DFT results

At the r²SCAN level, Zr4ON3 in Cmmm shows a bulk modulus of 240 GPa.
At the r²SCAN level, the (110) surface of TiZn4Mg11S16 in I-42m, tetragonal shows a specific surface energy of 0.6 J/m².